Calculated properties

Crystal & Case & Theory & Remark & Result \\
\hline
Cl interstitial in low-density amorphous InGaZnO$_4$ (4.75 g/cm³) & mean across sites & HISS & a learned potential made the glass; not checked against measurements; a lower hop is often missed; one hop doesn't show how mobile it is & lowest Cl hopping barrier, q = -1 0.87 eV \\
bare Co(0001) & surface Co atom (bonded to 9 Co, and to Cl of the adsorbate; level with the adsorbate-free surface's top heavy atom; one of 6 alike) beside reacted SOCl2 (split into S (on Co), O (on Co) and 2 × Cl (on Co)), coverage 1.19 per nm² & RPBE ΔSCF on r²SCAN+rVV10 geometries & its calibration, in a metal, may not carry over; other products may be lower; about the mean of a spin-split line & Co 2p3/2 binding energy (referenced to the Fermi level, calibrated to one measured line) 778.11 eV \\
SnO$_2$ (tetragonal, P42/mnm) with 3.12% I occupancy of the O site (1.7×10²¹ cm⁻³) & neutral-dopant supercell, cell held at the pristine r2SCAN lattice, mirror-only site symmetry, spin-orbit coupling omitted & TASK on r²SCAN geometries & not checked against measurements; the host is distorted throughout the cell; another form is close in energy, and other methods may prefer it & electron–dopant scattering potential (rms matrix element × cell volume) for states 0.82 Å⁻¹ apart and 1.90 eV from the band edge 45 eV Å³ \\
surface step Rh(CF$_3$C(O)CC(CF$_3$)O)(CO)$_2$* → Rh(CO)$_2$* + CF$_3$C(O)CC(CF$_3$)O* on the Rh(111) surface & - & harmonic transition-state theory on RPBE//rev-vdW-DF2 & a ligand is bound by another atom than usual; the saddle has no imaginary mode on a rigid slab; the barrier may be far too high, as the path may not begin at the reactant's lowest pose & base-10 logarithm of the per-site reverse rate constant in s⁻¹ at 300 °C and unit coverages 9.0 \\